formula; functional; remark; band offset CBM(top layer) − CBM(bottom layer) [eV]
HfSe2/Mo0.25W0.75Te2 heterobilayer; r2SCAN+rVV10 with HSE06 band edges; unreliable, as it has next to no gap; -1.05
BiOBr/WSi2N4 heterobilayer; r2SCAN+rVV10 with HSE06 band edges; -; -1.93
CaI2/ZrNCl heterobilayer; r2SCAN+rVV10 with HSE06 band edges; -; 2.11
GeS/HfS2 heterobilayer; r2SCAN+rVV10 with HSE06 band edges; -; 1.60
SnS2/Mo0.75W0.25Se2 heterobilayer; r2SCAN+rVV10 with HSE06 band edges; -; -1.14
ZrSe2/WS2 heterobilayer; r2SCAN+rVV10 with HSE06 band edges; -; -1.09
HfSe2/ZrSeS heterobilayer; r2SCAN+rVV10 with HSE06 band edges; -; 0.112
ZrNCl/WSi2N4 heterobilayer; r2SCAN+rVV10 with HSE06 band edges; -; -1.62